Calculated properties

Compound, Symmetry, System, Theory, Remark, Result, experimental value
ZnPt4La, F-43m, -, DFT (PBEsol), -, electronic density of states near the Fermi level (within about 0.4 eV) 0.411 states/eV per atom, -
Nb9Ta2, C2/m, -, MACE-MPA-0 (machine-learned potential), -, mean atomic volume 18.3 A^3/atom, -
Al5Pd4Mn, P4/mmm, "(110) slab, 8.5 Å film", HSE06 hybrid DFT, doubtful: it includes the strain energy of another functional's geometry, surface energy γ 1.31 J/m^2, -
CsCl-type KF, -, "(110) slab, 11.2 Å film", HSE06 hybrid DFT, -, calculated energy band gap 6.24 eV, bulk KF (Fm-3m): band gap 10.8 eV
kotulskite (PdTe), P63/mmc, "(10-10) surface, 7.2 Å film", HSE06 hybrid DFT, doubtful, electronic density of states near the Fermi level (within about 0.2 eV) 0.346 states/eV per atom, -
KAlTi2O6, C2/c, "(010) surface, 11.4 Å film", r2SCAN meta-GGA, -, ionisation energy 5.78 eV, -
TiHf2Ge2, P4/mbm, -, SCAN+rVV10, -, mean atomic volume 17.4 A^3/atom, -
hexagonal Ta2N, P-31m, "P(N) (site 2 of 2), 1 in 9", r2SCAN meta-GGA, -, lattice parameter along the a axis 5.358 Å; c 4.971 Å; average nearest-neighbor distance at the 6-coordinate dopant site 2.350 Å; change in average atomic volume 3.396 %, -
Al2In2Te5S, Cm, -, r2SCAN+D3(BJ), -, average nearest-neighbor distance for sulfur atoms 2.371 Å; average nearest-neighbor distance for tellurium atoms 2.621 Å, -
VGe, P213, "(001) surface, 9.6 Å film", r2SCAN meta-GGA, -, work function φ 4.19 eV, -
Al4Ni3Ru, P4/mmm, "(110) slab, 6.2 Å film", r2SCAN meta-GGA, -, work function φ 4.81 eV, -
NbV3Au2, Amm2, -, r2SCAN meta-GGA, -, electronic density of states near the Fermi level (within about 0.4 eV) 0.778 states/eV per atom; Hill shear modulus 58.17 GPa; VRH-averaged elastic modulus E 158.4 GPa; energy relative to the composition-weighted average of Nb2Au and V2Au in their Fmmm forms 17.06 meV atom⁻¹; ν_H 0.361; longitudinal wave speed c_L in a polycrystal 4.822 km/s, -
AlPt5, P4/mmm, "neutral V(Pt) (site 2 of 3), 54-atom cell", r2SCAN meta-GGA, -, average outward relaxation of the first-neighbor shell around the defect -0.059 Å; maximum host-atom displacement Δr_max 0.113 Å, -
InAuSc, P63/mmc, "(10-10) slab, 4.1 Å film", PET-MAD-S 1.6 (machine-learned potential), -, surface energy γ 1.39 J/m^2, -
CdCu2GeSeTe3, Cm, "(010) slab, 4.3 Å film", N12, doubtful: it includes the strain energy of another functional's geometry, surface energy γ 0.24 J/m^2, -
ZnSiO3, Pnc2, "(010) slab, 3.6 Å film", DFT (PBEsol), -, electron affinity χ 3.93 eV, -
IrCr3Hf2, P63/mmc, "Ti(Hf), 25% Ti", r2SCAN meta-GGA, -, electronic density of states near the Fermi level (within about 0.4 eV) 0.895 states/eV per atom, -
MnB2TiO6, R-3, -, r2SCAN meta-GGA, -, lattice parameter along the a axis 4.701 Å; c 14.86 Å, -
NbKO3, Pm, "Rh(Nb), 1 in 6", HSE06 hybrid DFT, doubtful, calculated largest gap near E_F 1.572 eV, -
ordered Cd0.5Zn0.5O, Pna21, "(010) slab, 6.9 Å film", r2SCAN meta-GGA, -, surface energy γ 1.02 J/m^2, -
Nb2ZrN, P4/nmm, -, HSE06 hybrid DFT, -, mean atomic volume 15.2 A^3/atom, -
ordered In0.5Ga0.5S, Cm, "2D slab, 3 layers", mBEEF, doubtful, ionisation energy 5.80 eV, -
La5AgZn4, P4/mmm, "(110) surface, 10.5 Å film", DFT (PBEsol), "doubtful: the cells may differ in a second way, such as a distortion that only some of them made, so their differences needn't come from the stated change", surface energy γ 0.87 J/m^2, -
Ca2PdNi3As4, P-4m2, "neutral Ni vacancy (4-fold site), 30-atom cell", r2SCAN meta-GGA, -, electronic density of states near the Fermi level (within about 0.4 eV) 0.498 states/eV per atom, -
diamond cubic Sn, -, "Na(Sn), 1 in 32", r2SCAN meta-GGA, -, lattice parameter along the a axis 6.570 Å; average nearest-neighbor distance at the 4-coordinate dopant site 3.015 Å; change in average atomic volume 0.152 %, -
ordered AlP0.25As0.75, Pm, "neutral Al(P), 32-atom cell, from the pure elements", r2SCAN meta-GGA, -, E_form 4.48 eV, -
AgFeS2O8, C2/m, "Ti substituting for Fe, 1 in 4", r2SCAN meta-GGA, not the ground state, lattice parameter along the a axis 8.131 Å; unit-cell parameter b 5.230 Å; c 7.267 Å; average nearest-neighbor distance at the 6-coordinate dopant site 1.953 Å; change in average atomic volume 1.002 %, -
HgSbP, P3m1, -, DFT (PBEsol), without LO-TO splitting, highest phonon wavenumber at q = 0 (without LO–TO splitting) 256 cm⁻¹, -
CaSiN2, I-42d, -, r2SCAN meta-GGA, -, lattice parameter along the a axis 5.230 Å; c 7.008 Å, -
SnSb2Te4, R-3m, -, r2SCAN+rVV10, -, calculated largest gap near E_F 0.380 eV; calculated HOMO-LUMO gap 0.380 eV, -
rock salt PbPo, -, "neutral Po(Pb), 32-atom cell", r2SCAN meta-GGA, -, average outward relaxation of the first-neighbor shell around the defect 0.018 Å; maximum host-atom displacement Δr_max 0.018 Å, -
orthorhombic MgSiN2, Pna21, "Pt(Si), 1 in 8", DFT (PBEsol), -, net spin magnetic moment per cell 2 μB; maximum atom-resolved spin moment 0.585 μB, -